Computed values

| Formula | Space group | Functional | Result |
|---|---|---|---|
| BaMg3 | No. 225 | r2SCAN | plasma frequency 3.11 eV; rms Fermi velocity 4.41 ×10⁵ m/s; resistivity times mean free path 24.1 ×10⁻¹⁶ Ω m² |
| Fe2Pt | C2/m | r2SCAN | states at the Fermi level per eV per atom of its element (Fe 3d) 0.65; states at the Fermi level per eV per atom of its element (Pt 5d) 0.35 |
| Bi2CuO12Se4 | No. 14 | r2SCAN | formation energy -1.0 eV/atom |
| AlNbVO6 | P42nm | r²SCAN+U | mean electron effective mass 8.90 m_e |